LDA+SOC run on KTlGeCl6 in F-43m, #216 finished: volume = 23.1 Å³ per atom